Relaxed structures from a DFT study of Bi on P's site at the In core of the 90° Shockley partial in InP (F-43m)

They can include metastable forms and reference structures, such as a clean host or a free molecule. Learned potentials proposed many of the starting structures, and made any amorphous part.

The defect in the dipole's cell (BiIn288P287), relaxed in r2SCAN:
576
Lattice="20.4103 -20.5032 0.021 22.9027 20.5032 -0.0398 0 0 16.707" pbc="T T T"
P 11.416 -10.678 0.021
P 21.14 -7.26 0.002
P 28.302 -7.261 0.002
In 8.95 -6.37 0.009
In 23.549 -6.395 0
In 30.701 -6.43 0.024
P 30.783 -3.863 0.01
P 37.688 -3.931 0
P 23.707 -3.834 -0.005
In 3.948 -2.973 0.006
P 19.383 -0.443 -0.007
In 1.101 0.429 0.001
In 8.151 0.438 0.011
P 36.875 2.935 -0.007
P 22.079 2.996 -0.011
In 17.371 3.901 -0.005
In 24.493 3.87 -0.014
P 17.438 6.445 0.004
P 24.599 6.425 -0.006
P 31.881 6.358 0.039
In 34.305 7.245 -0.009
In 19.829 7.284 -0.004
In 27.019 7.269 0
P 12.644 9.792 -0.014
P 19.838 9.834 0.004
P 27.048 9.829 -0.007
In 15.038 10.626 0.033
In 22.233 10.695 -0.009
In 29.466 10.686 0.006
P 29.434 13.249 -0.016
P 22.178 13.252 -0.015
In 17.388 14.024 -0.003
In 24.582 14.107 -0.021
In 19.632 17.493 -0.031
P 3.526 -0.435 0.063
In 31.866 3.781 0.113
P 15.003 13.174 0.089
In 14.548 0.59 0.205
In 33.184 -3.087 0.29
P 33.931 -0.616 0.903
In 12.053 0.573 1.473
P 36.004 -0.629 1.743
Bi 12.784 -3.668 1.869
In 12.671 -6.5 2.028
P 30.055 -0.496 2.007
In 25.396 0.449 1.991
In 40.843 0.447 2.039
P 11.419 3.03 2.007
In 6.743 3.907 2.03
In 13.778 3.942 2.047
In 9.06 7.287 2.026
In 23.215 17.512 2.049
P 22.835 20.058 2.045
P 17.62 -17.509 2.089
In 20.031 -16.647 2.093
P 19.909 -14.093 2.091
P 27.076 -14.05 2.065
In 15.031 -13.274 2.098
In 22.316 -13.238 2.09
P 15.037 -10.698 2.092
P 22.284 -10.682 2.087
P 29.444 -10.674 2.075
In 31.855 -9.898 2.088
In 10.19 -9.8 2.116
In 17.462 -9.828 2.094
In 24.682 -9.817 2.088
P 31.842 -7.359 2.093
P 17.525 -7.26 2.098
P 24.721 -7.262 2.086
P 10.194 -7.225 2.104
In 19.951 -6.399 2.092
In 27.12 -6.418 2.085
P 27.232 -3.86 2.077
P 5.211 -3.809 2.105
P 20.119 -3.839 2.097
In 36.512 -3.142 2.103
In 22.54 -2.963 2.08
In 29.627 -3.037 2.095
In 7.63 -2.894 2.136
In 15.553 -2.845 2.075
P 15.966 -0.353 2.134
P 22.959 -0.423 2.058
In 4.778 0.436 2.129
In 18.337 0.469 2.118
P 4.383 2.981 2.068
P 18.526 3.017 2.085
P 25.71 2.995 2.063
In 35.543 3.72 2.08
In 28.162 3.823 2.073
In 20.917 3.873 2.084
P 35.506 6.315 2.069
P 21.011 6.426 2.087
P 28.235 6.388 2.082
P 13.836 6.476 2.081
In 30.667 7.226 2.133
In 16.241 7.263 2.093
In 23.41 7.29 2.085
P 16.241 9.809 2.116
P 23.436 9.847 2.083
P 30.684 9.802 2.096
In 18.632 10.662 2.094
In 25.846 10.704 2.082
P 18.581 13.214 2.095
P 25.809 13.265 2.071
In 20.966 14.086 2.076
In 28.225 14.133 2.076
P 20.829 16.641 2.058
In 34.223 -6.54 2.223
P 7.236 -0.358 2.241
P 33.033 2.885 2.252
P 34.164 -4.001 2.41
In 32.355 0.418 2.653
P 12.309 -0.383 3.894
In 28.835 0.431 4.039
In 37.081 0.427 3.992
P 26.452 -0.435 4.131
P 39.558 -0.439 4.055
In 1.128 0.436 4.148
P 14.921 2.987 4.123
P 36.846 2.969 4.15
P 7.869 3.112 4.136
In 39.286 3.835 4.13
In 10.259 3.947 4.1
P 10.251 6.489 4.114
P 24.426 16.65 4.141
In 19.632 17.526 4.133
P 21.222 -17.517 4.179
In 23.622 -16.657 4.181
P 16.276 -14.11 4.18
P 23.502 -14.103 4.177
In 18.695 -13.247 4.178
In 25.896 -13.245 4.171
P 11.42 -10.688 4.196
P 18.676 -10.687 4.177
P 25.85 -10.694 4.173
In 28.247 -9.868 4.168
In 13.846 -9.804 4.192
In 21.09 -9.829 4.175
P 21.143 -7.27 4.175
P 28.247 -7.326 4.175
P 13.88 -7.231 4.18
In 30.659 -6.592 4.187
In 16.322 -6.37 4.18
In 23.547 -6.399 4.173
In 9.025 -6.237 4.198
P 30.643 -4.068 4.167
P 37.699 -3.905 4.205
P 16.512 -3.806 4.236
P 23.698 -3.843 4.169
P 9.002 -3.626 4.229
In 3.925 -2.986 4.183
In 18.965 -2.963 4.207
In 26.1 -2.981 4.162
P 3.531 -0.443 4.171
P 19.393 -0.427 4.244
In 14.714 0.414 4.21
In 21.816 0.444 4.183
P 29.358 2.95 4.185
P 22.096 2.995 4.167
In 17.311 3.839 4.166
In 24.51 3.863 4.157
P 31.877 6.349 4.245
P 17.407 6.397 4.182
P 24.617 6.424 4.166
In 34.308 7.231 4.165
In 12.649 7.291 4.168
In 19.802 7.254 4.174
In 27.034 7.284 4.168
P 12.638 9.831 4.174
P 19.825 9.809 4.178
P 27.076 9.853 4.166
In 15.047 10.614 4.212
In 22.22 10.68 4.172
In 29.497 10.735 4.176
P 22.17 13.237 4.164
P 29.502 13.316 4.159
In 17.39 14.043 4.189
In 24.572 14.095 4.157
In 11.537 -2.825 4.252
In 31.85 3.772 4.335
P 15.023 13.154 4.265
In 8.357 0.593 4.382
In 32.928 -3.124 4.49
P 32.256 -0.635 5.129
In 10.838 0.638 5.672
P 30.179 -0.629 5.95
P 36.119 -0.502 6.137
In 40.813 0.432 6.145
In 29.587 -3.123 6.24
P 11.421 3.08 6.181
In 13.82 3.869 6.226
In 28.133 3.861 6.246
P 13.832 6.425 6.24
In 9.061 7.28 6.217
P 25.795 13.242 6.244
In 20.968 14.095 6.249
In 28.209 14.104 6.242
P 20.826 16.653 6.225
In 23.213 17.524 6.226
P 22.842 20.073 6.19
P 17.596 -17.52 6.261
In 20.013 -16.66 6.265
P 19.899 -14.103 6.269
P 27.077 -14.061 6.271
In 15.076 -13.238 6.275
In 22.307 -13.248 6.266
P 15.064 -10.678 6.272
P 22.275 -10.69 6.266
P 29.446 -10.676 6.258
In 31.85 -9.876 6.288
In 10.219 -9.765 6.28
In 17.484 -9.816 6.267
In 24.673 -9.825 6.258
P 17.536 -7.256 6.26
P 24.707 -7.272 6.264
P 31.842 -7.336 6.299
P 10.23 -7.176 6.281
In 19.961 -6.406 6.266
In 27.109 -6.446 6.265
In 12.67 -6.297 6.264
P 20.147 -3.853 6.28
P 27.196 -3.892 6.263
P 5.165 -3.848 6.271
P 12.75 -3.71 6.327
In 22.56 -2.972 6.269
In 36.503 -3.05 6.276
In 7.564 -2.92 6.283
In 15.261 -2.898 6.305
P 6.98 -0.426 6.312
P 22.971 -0.432 6.27
In 4.613 0.43 6.296
In 18.135 0.437 6.309
In 25.373 0.467 6.251
P 4.376 2.987 6.255
P 18.487 2.983 6.256
P 25.696 3.01 6.257
In 20.892 3.844 6.25
In 35.635 3.843 6.28
In 6.751 3.892 6.253
P 20.999 6.404 6.26
P 28.234 6.42 6.264
P 35.556 6.401 6.256
In 16.228 7.251 6.272
In 23.402 7.269 6.253
In 30.664 7.271 6.308
P 16.239 9.799 6.299
P 23.429 9.828 6.257
P 30.701 9.844 6.271
In 18.631 10.65 6.267
In 25.84 10.683 6.254
P 18.589 13.201 6.267
In 34.234 -6.531 6.368
P 15.673 -0.365 6.424
P 33.216 2.94 6.434
P 34.188 -3.987 6.486
In 33.843 0.465 6.825
P 10.564 -0.425 8.032
In 29.137 0.44 8.193
In 37.357 0.403 8.169
In 25.889 -13.196 8.342
P 25.87 -10.648 8.346
In 28.273 -9.815 8.342
P 13.898 -7.23 8.327
P 16.495 -3.839 8.348
In 26.115 -2.955 8.348
In 11.263 -2.893 8.287
P 39.74 -0.456 8.277
P 19.372 -0.449 8.349
P 26.654 -0.428 8.264
In 21.774 0.445 8.333
P 36.875 2.935 8.347
P 7.926 2.99 8.32
P 22.075 2.994 8.344
P 29.394 2.981 8.313
P 15.001 3.112 8.336
In 39.29 3.847 8.325
In 10.281 3.915 8.283
In 17.376 3.903 8.349
In 24.49 3.87 8.342
P 24.6 6.424 8.348
P 10.246 6.459 8.303
In 12.652 7.254 8.328
In 34.308 7.256 8.347
P 12.644 9.796 8.34
P 27.052 9.831 8.348
In 22.233 10.694 8.345
P 22.177 13.251 8.339
P 29.438 13.253 8.339
In 24.581 14.105 8.333
P 24.435 16.66 8.317
In 19.63 17.492 8.32
P 21.211 -17.52 8.355
In 23.608 -16.655 8.357
P 16.283 -14.1 8.366
P 23.506 -14.096 8.354
In 18.701 -13.238 8.36
P 11.418 -10.664 8.376
P 18.678 -10.677 8.36
In 13.846 -9.8 8.353
In 21.092 -9.823 8.357
P 21.143 -7.264 8.36
P 28.303 -7.26 8.353
In 8.948 -6.358 8.371
In 16.338 -6.393 8.35
In 23.551 -6.397 8.356
In 30.702 -6.43 8.376
P 30.785 -3.863 8.362
P 37.686 -3.931 8.352
P 8.841 -3.803 8.37
P 23.713 -3.836 8.36
In 3.939 -2.976 8.365
In 18.941 -2.983 8.354
P 3.518 -0.437 8.415
In 1.096 0.429 8.353
In 8.173 0.414 8.385
P 17.44 6.446 8.359
P 31.884 6.365 8.393
In 19.83 7.284 8.35
In 27.02 7.271 8.354
P 19.838 9.834 8.358
In 15.038 10.627 8.387
In 29.472 10.69 8.361
P 15.002 13.176 8.442
In 17.387 14.025 8.35
In 31.868 3.786 8.468
In 33.186 -3.086 8.642
In 14.545 0.599 8.551
P 33.932 -0.615 9.257
In 12.05 0.607 9.812
P 36.004 -0.629 10.097
P 12.764 -3.72 10.272
In 25.394 0.45 10.346
P 17.621 -17.513 10.441
In 20.03 -16.647 10.445
P 19.912 -14.094 10.444
P 27.075 -14.051 10.416
In 22.318 -13.24 10.442
P 15.039 -10.688 10.445
P 22.288 -10.684 10.44
P 29.442 -10.666 10.429
In 31.855 -9.896 10.442
In 17.465 -9.822 10.448
In 24.686 -9.819 10.44
P 31.843 -7.358 10.447
P 24.725 -7.264 10.44
In 19.947 -6.402 10.447
In 27.123 -6.42 10.439
In 12.676 -6.298 10.383
P 27.241 -3.862 10.43
In 22.531 -2.964 10.435
In 29.633 -3.036 10.449
In 15.291 -2.924 10.414
P 30.058 -0.495 10.361
P 22.954 -0.423 10.414
In 40.84 0.444 10.391
P 4.382 2.982 10.42
P 18.508 2.985 10.437
P 25.711 2.997 10.417
P 11.42 3.05 10.364
In 35.544 3.723 10.433
In 28.164 3.83 10.427
In 6.743 3.906 10.377
In 13.784 3.947 10.4
In 20.9 3.856 10.438
P 35.508 6.32 10.422
P 21.004 6.413 10.44
P 28.244 6.397 10.436
P 13.837 6.48 10.435
In 9.054 7.298 10.38
In 16.243 7.264 10.447
In 23.404 7.283 10.439
P 23.434 9.841 10.436
P 30.706 9.826 10.45
In 18.631 10.662 10.448
In 25.845 10.7 10.435
P 18.58 13.214 10.448
P 25.806 13.261 10.425
In 20.965 14.085 10.43
In 28.222 14.132 10.43
P 20.822 16.64 10.411
In 23.205 17.511 10.4
P 22.83 20.057 10.396
In 15.031 -13.267 10.45
In 10.215 -9.757 10.469
P 17.52 -7.255 10.453
P 10.231 -7.17 10.456
P 5.207 -3.812 10.458
P 20.107 -3.842 10.453
In 36.512 -3.142 10.456
In 7.632 -2.911 10.493
P 15.907 -0.436 10.474
In 4.766 0.436 10.479
In 18.281 0.428 10.463
In 30.677 7.245 10.486
P 16.241 9.809 10.47
In 34.223 -6.539 10.577
P 7.217 -0.372 10.596
P 33.035 2.888 10.605
P 34.165 -4.001 10.764
In 32.357 0.42 11.007
P 12.316 -0.41 12.199
In 37.08 0.426 12.345
In 11.645 -2.881 12.403
P 39.558 -0.439 12.41
In 28.837 0.433 12.391
P 21.22 -17.517 12.532
In 23.619 -16.656 12.533
P 16.28 -14.116 12.525
P 23.502 -14.103 12.531
In 18.698 -13.248 12.53
In 25.895 -13.244 12.522
P 11.422 -10.677 12.547
P 18.68 -10.688 12.528
P 25.851 -10.693 12.527
In 28.247 -9.867 12.525
In 13.837 -9.769 12.522
In 21.093 -9.832 12.527
P 21.146 -7.274 12.526
P 28.248 -7.326 12.53
P 13.864 -7.185 12.504
In 30.66 -6.592 12.542
In 16.314 -6.363 12.537
In 23.549 -6.401 12.524
In 9.026 -6.227 12.544
P 30.645 -4.068 12.522
P 16.436 -3.799 12.549
P 23.705 -3.846 12.513
P 9.054 -3.621 12.549
In 3.908 -2.987 12.525
In 18.905 -2.963 12.533
In 26.105 -2.982 12.512
P 3.52 -0.443 12.521
P 26.454 -0.435 12.483
In 1.12 0.436 12.501
In 14.713 0.404 12.55
In 21.796 0.44 12.532
P 14.922 2.976 12.473
P 22.088 2.991 12.52
P 29.36 2.952 12.537
P 36.847 2.968 12.502
P 7.864 3.122 12.488
In 17.311 3.832 12.517
In 39.288 3.831 12.48
In 24.505 3.861 12.509
In 10.253 3.963 12.452
P 17.406 6.391 12.534
P 24.616 6.423 12.519
P 10.248 6.501 12.467
In 19.8 7.25 12.527
In 34.311 7.239 12.517
In 12.65 7.293 12.522
In 27.034 7.285 12.52
P 12.637 9.833 12.528
P 19.824 9.806 12.531
P 27.078 9.853 12.519
In 22.218 10.677 12.524
In 29.5 10.738 12.529
P 22.168 13.234 12.517
P 29.505 13.319 12.511
In 17.39 14.043 12.543
In 24.569 14.093 12.51
P 24.414 16.646 12.49
In 19.63 17.525 12.489
P 37.697 -3.905 12.559
P 19.366 -0.431 12.592
P 31.88 6.356 12.598
In 15.047 10.615 12.565
P 15.023 13.154 12.619
In 8.34 0.602 12.713
In 31.851 3.777 12.687
In 32.93 -3.124 12.844
P 32.257 -0.635 13.482
In 10.831 0.636 13.961
P 30.179 -0.629 14.302
P 36.12 -0.502 14.491
In 40.813 0.431 14.5
P 11.424 3.071 14.512
P 22.842 20.074 14.546
P 17.596 -17.52 14.614
In 20.013 -16.66 14.619
P 19.899 -14.103 14.622
P 27.074 -14.053 14.624
In 15.077 -13.243 14.612
In 22.308 -13.249 14.621
P 15.066 -10.684 14.588
P 22.275 -10.69 14.621
P 29.446 -10.675 14.615
In 31.85 -9.876 14.643
In 10.217 -9.769 14.636
In 17.484 -9.816 14.613
In 24.673 -9.826 14.613
P 17.536 -7.256 14.608
P 24.708 -7.272 14.617
P 10.228 -7.18 14.627
In 19.96 -6.405 14.612
In 27.109 -6.446 14.619
In 12.667 -6.303 14.616
P 20.145 -3.851 14.587
P 27.196 -3.892 14.615
P 5.154 -3.848 14.603
P 12.731 -3.716 14.567
In 29.588 -3.123 14.593
In 22.558 -2.972 14.602
In 36.503 -3.05 14.631
In 7.549 -2.918 14.587
P 6.972 -0.422 14.647
P 22.967 -0.432 14.614
In 4.606 0.431 14.641
In 25.37 0.466 14.599
P 4.371 2.989 14.607
P 18.483 2.98 14.611
P 25.695 3.01 14.607
In 20.889 3.843 14.605
In 35.635 3.842 14.632
In 6.741 3.902 14.602
In 13.82 3.866 14.573
In 28.132 3.86 14.598
P 13.833 6.422 14.592
P 20.997 6.403 14.613
P 28.233 6.419 14.616
P 35.556 6.4 14.606
In 16.228 7.249 14.624
In 9.061 7.281 14.575
In 23.4 7.268 14.606
P 23.428 9.828 14.609
P 30.699 9.843 14.624
In 18.631 10.649 14.62
In 25.839 10.683 14.605
P 18.589 13.2 14.62
P 25.794 13.241 14.596
In 20.967 14.094 14.602
In 28.208 14.104 14.592
P 20.825 16.653 14.58
In 23.212 17.524 14.58
P 31.842 -7.336 14.654
In 34.234 -6.531 14.723
In 15.247 -2.903 14.66
In 18.126 0.434 14.667
In 30.663 7.27 14.661
P 16.239 9.798 14.651
P 34.189 -3.987 14.842
P 15.661 -0.37 14.775
P 33.217 2.939 14.786
In 33.843 0.465 15.179
P 10.543 -0.345 16.338
In 11.113 -2.817 16.396
In 29.135 0.438 16.545
In 37.357 0.404 16.523
P 13.916 -7.29 16.645
P 39.741 -0.455 16.633
P 26.651 -0.428 16.614
In 10.287 3.894 16.625
P 21.211 -17.52 16.709
In 23.607 -16.654 16.713
P 16.28 -14.097 16.713
P 23.506 -14.095 16.709
In 18.699 -13.238 16.713
In 25.888 -13.195 16.699
P 18.674 -10.677 16.71
P 25.869 -10.646 16.703
In 13.858 -9.846 16.68
In 21.089 -9.821 16.709
In 28.273 -9.815 16.699
In 16.342 -6.399 16.706
P 8.77 -3.813 16.685
P 16.559 -3.843 16.664
In 18.991 -2.984 16.679
In 26.11 -2.956 16.697
In 21.783 0.448 16.681
P 7.916 3.007 16.669
P 29.392 2.978 16.665
P 14.993 3.107 16.688
In 39.29 3.849 16.678
P 10.249 6.443 16.654
In 12.651 7.25 16.68
P 24.442 16.662 16.668
